Computed values

- B19 WIr, (001) surface, terminated by Ir over W: DFT-r2SCAN specific surface energy 2.69 J m⁻²
- orthorhombic CaTiN2 (calcium titanium nitride) (space group Pmmn, No. 59), (001) surface, terminated by Ca over N: DFT-r2SCAN specific surface energy 1.07 J m⁻²